First-principles data

Task: estimate the r2SCAN+rVV10 result for the reaction I* + H* → HI(g) (recombinative desorption) at an adatom and the nearest rest atom (Si-I and Si-H) on Si(111)-2×2 adatom surface, otherwise clean (cell cross-section 1.54 nm² parallel to the surface) (remark: this method missed its lab check on barriers; no saddle was found).
Answer: reaction barrier 2.73 eV